Simulation summary

Q: What does r2SCAN on HSE06 geometries give for a defect pair of Ca at the Hf position and Ta at the Hf position (Ca_Hf–Ta_Hf) in monoclinic HfO₂ (P2₁/c) (charge 0, spin 1/2, about C1 symmetry, nucleus: O with 1 O at 2.12 Å and 4 Hf at 2.21 to 2.36 Å, 2.12 Å from the atom with the most spin) (remark: this charge is never the stable one)?
A: The quadrupole coupling eQVzz/h of ¹⁷O is -5.65 MHz and the net spin on the atom (in its Voronoi cell) is 0.365 electrons.

Task: estimate the r2SCAN on HSE06 geometries result for a defect pair of P at the Si position and Y at the Hf position (P_Si–Y_Hf) in hafnon (HfSiO₄) (charge -1, spin 1/2, about C1 symmetry, nucleus: O with 1 P at 1.58 Å, 1 Hf at 2.24 Å and 1 Y at 2.32 Å, 1.58 Å from the atom with the most spin) (remark: this charge is never the stable one).
Answer: quadrupole coupling eQVzz/h of ¹⁷O -5.48 MHz and net spin on the atom (in its Voronoi cell) 0.015 electrons

Q: What does DD-PBE0 on HSE06 geometries give for Os at the Al position (Os_Al) in sapphire (Al₂O₃) (charge +1, spin 1, about C1 symmetry, nucleus: O with 3 Al at 1.90 to 2.07 Å and 1 Os at 1.98 Å, 1.98 Å from the atom with the most spin) (remark: not fully relaxed; the sign means little, as η is near 1)?
A: The quadrupole coupling eQVzz/h of ¹⁷O is 3.07 MHz.

Task: estimate the r2SCAN on HSE06 geometries result for a defect pair of Y at the Zr position and a H interstitial (Y_Zr–Hᵢ) in monoclinic ZrO₂ (charge -1, spin 1/2, about C1 symmetry, nucleus: O with 4 Zr at 2.15 to 2.29 Å, 2.15 Å from the atom with the most spin) (remark: this charge is never the stable one).
Answer: quadrupole coupling eQVzz/h of ¹⁷O -0.38 MHz and net spin on the atom (in its Voronoi cell) 0.070 electrons